{"formula": "Y3Mg3Ir2Cu", "sg": "P-62m", "case": "193Ir Mössbauer effect", "xc": "r2SCAN", "quadrupolar splitting for Ir [mm/s]": 2.46, "electric field gradient (EFG) V_zz at iridium nuclei [×10²¹ V/m²]": 15.9, "asymmetry parameter η of the Ir EFG tensor": 0.00}
{"formula": "La2MgFeC", "sg": "P4/mmm", "xc": "r2SCAN + SOC", "orbital magnetic moment of iron with spins along the a axis [μ_B]": 0.036}